Calculated properties

N-Nb$_{2}$O$_{5}$ (C2/m), (001) in-plane biaxial strain of -3.6%
functional: BEEF-vdW
calculated band gap: 2.19 eV
lab value: unstrained Nb2O5 (phase not stated): band gap 3.4 eV (approximate)

4H-GeC, [0001] axis strained by -4.5%, remaining dimensions unchanged
functional: GFN1-xTB (tight binding)
calculated smallest direct gap: 3.478 eV